r2SCAN meta-GGA gives In3GaAs2Sb2 (space group Cm, No. 8) a unit-cell parameter a of 14.59 Å, a unit-cell parameter b of 4.402 Å, a unit cell dimension c of 7.641 Å, a mass density of 5.550 g/cm3, an avg. NN distance rNN of 2.605 Å and an angle between the a and c axes of the conventional cell of 99.98 °.
In the lab, Na3Sb (Na3As type, P63/mmc) at ambient pressure shows a = 5.366 Å. In the lab, Na3Sb (hexagonal, P63/mmc) at ambient pressure shows a density of 2.67 g/cm³ (calculated from crystal structure). HSE06 hybrid DFT gives Na3As-type Na3Sb (at 4 GPa) a unit-cell parameter a of 5.091 Å, a unit cell dimension c of 8.997 Å, a mass density of 3.136 g/cm3, an avg. NN distance rNN of 2.958 Å, a min. Sb–1NN distance of 2.940 Å and a longest Sb bond length in the first coordination shell of 3.295 Å.